DFT results

| Formula | Symmetry | Case | Theory | Remark | Result | experiment |
|---|---|---|---|---|---|---|
| Bi3S3Se | P21/m | Cl substitutional on Se, 1 in 4 | DFT-LDA | doubtful | substitution energy -0.61 eV | - |
| Cd3K2P4Sn | Cm | - | DFT (PBEsol) | - | atomic volume 25.3 Å^3/atom | - |
| BaPdTe | P-6m2 | neutral Te-site vacancy (site 2 of 2), 36-atom cell, from the pure elements | r2SCAN meta-GGA | - | formation enthalpy 4.33 eV | - |
| Ca2Ga4NiRh3 | P-4m2 | neutral Ga antisite on the Ca site, 30-atom cell, from the pure elements | HSE06 hybrid DFT | doubtful: it includes the strain energy of another functional's geometry | formation enthalpy 1.83 eV | - |
| ordered Hf0.5Zr0.5Ir3 | P4/mmm | vanadium substitutional on Zr, 1 in 4 | r2SCAN meta-GGA | - | near-Fermi-level density of states (DOS, window half-width ≈ 0.4 eV) 0.659 states/eV per atom | - |
| CoNiP4W2 | P-3m1 | neutral Ni-site vacancy, 32-atom cell, from the pure elements | HSE06 hybrid DFT | doubtful: it includes the strain energy of another functional's geometry | formation enthalpy 1.39 eV | - |
| Ca2Pd2Cu | - | (100) film, about 7 Å thick (on the ordered crystal's own axes) | HSE06 hybrid DFT | - | near-Fermi-level density of states (DOS, window half-width ≈ 0.2 eV) 0.326 states/eV per atom | - |
| CuSbSr | P63/mmc | (11-20) surface plane, 6.7 Å film | DFT (PBEsol) | - | electron affinity 3.56 eV | - |
| LaMg2Zn4 | I4/mmm | (100) surface plane, 3.5 Å film | HSE06 hybrid DFT | - | theoretical band-gap energy 0.00 eV | - |
| CuF5Rb2 | P4/mmm | - | r²SCAN+D4 | - | maximum site-projected spin moment 1.156 Bohr magnetons | - |
| Al2Ru | Fddd | vanadium substitutional on Ru, 1 in 8 | DFT (PBEsol) | - | net spin magnetization integrated over the cell 2.969 Bohr magnetons; maximum site-projected spin moment 1.763 Bohr magnetons | - |
| S3SeSnZr | Imm2 | neutral S antisite on the Se site, 24-atom cell | r2SCAN meta-GGA | - | avg. 1NN radial relaxation around the defect (+ outward, − inward) -0.019 angstrom; max. displacement of host atoms 0.111 angstrom | - |
| MoReSe5TeV | Cm | - | rev-vdW-DF2 | - | atomic volume 21.2 Å^3/atom | - |
| BaSrTe2 | R-3m | (10-10) surface, 8.3 Å film | HSE03 | - | theoretical direct gap Eg,dir 1.263 eV | - |
| ordered Hf0.6Ti0.4Se1.8Te0.2 | P3m1 | neutral Se-site vacancy (site 1 of 9), 45-atom cell, from the pure elements | HSE06+D3(BJ) | doubtful: it includes the strain energy of another functional's geometry | formation enthalpy 4.55 eV | - |
| Ag3CuIn3 | P63/mmc | (10-10) surface plane, 14.4 Å film | rev-vdW-DF2 | - | near-Fermi-level density of states (DOS, window half-width ≈ 0.2 eV) 0.364 states/eV per atom | - |
| Ti5VRh6 | Immm | - | DFT (PBEsol) | - | Debye temperature derived from elastic moduli 410.4 K | - |
| Al2CeGe2 | P-3m1 | - | DFT (PBEsol) | - | atomic volume 21.1 Å^3/atom | - |
| Cr2Hf3N5 | I4/mmm | - | DFT (PBEsol) | - | net spin moment 0.52 μB/atom | - |
| HfTaNb2C4 | R3m | (11-20) surface, 4.8 Å film | r2SCAN meta-GGA | - | electron work function 3.84 eV | - |
| Al2Te3 (dialuminum tritelluride) | R-3 | - | HSE06 hybrid DFT | - | theoretical band-gap energy 0.47 eV | Al2Te3 (hexagonal, P63mc): band gap 2.3 eV |
| C2GeNb4Sb | P-6m2 | (11-20) surface plane, 8.2 Å film | DFT (PBEsol) | - | near-Fermi-level density of states (DOS, window half-width ≈ 0.2 eV) 0.680 states/eV per atom | - |
| LaRh6Se8 | R-3 | neutral Se-site vacancy (3-fold site), 30-atom cell | HSE06 hybrid DFT | - | near-Fermi-level density of states (DOS, window half-width ≈ 0.4 eV) 0.294 states/eV per atom | - |
| Ir8Ni | Immm | - | r2SCAN meta-GGA | - | crystal density 21.23 g cm⁻³; mean nearest-neighbour distance 2.690 angstrom; average distance between Ni and its 12 nearest neighbours 2.699 angstrom | - |
| La2Pt3PdSn2 | P3m1 | neutral La vacancy (8-fold site), 32-atom cell | rev-vdW-DF2 | - | near-Fermi-level density of states (DOS, window half-width ≈ 0.4 eV) 0.561 states/eV per atom | - |
| B4CoFe4Ni3 | Amm2 | - | DFT (PBEsol) | - | near-Fermi-level density of states (DOS, window half-width ≈ 0.4 eV) 0.908 states/eV per atom; spin polarization P close to the Fermi level -23.79 %; maximum site-projected spin moment 1.672 Bohr magnetons | - |
| YAuSi | - | (001) film, about 12 Å thick (on the ordered crystal's own axes), with Gd for the outermost Y | DFT (PBEsol) | - | electron work function 3.02 eV | - |
| Al4CuNi2 | R-3m | (11-20) surface plane, 6.1 Å film | r2SCAN meta-GGA | - | E_surf 1.60 J/m^2 | - |
| NbRh | P21/m | (110) surface plane, 9.5 Å film | DFT-LDA | - | near-Fermi-level density of states (DOS, window half-width ≈ 0.2 eV) 0.971 states/eV per atom | - |
| Cs6Ag3AuI2 | C2 | - | PBE0 | doubtful: it includes the strain energy of another functional's geometry | ΔH_mix relative to Cs3Au2I (C2/c) and Cs3Ag2I (C2/c) 0.687 meV per atom | - |
| delafossite CuO2Sc | R-3m | Mn substitutional on Sc, 1 in 13 | r2SCAN meta-GGA | - | lattice constant a 3.202 angstrom; lattice parameter c 17.04 angstrom; doped-site bond distance d_avg, averaged over the 6 nearest neighbours 2.064 angstrom; lattice volume change on a per-atom basis -0.793 % | - |
| C2N2SiTi6 | C2/m | - | GFN1-xTB (tight binding) | doubtful: it relaxed to a cell whose proportions differ from the given one's by over 8% | atomic volume 11.4 Å^3/atom | - |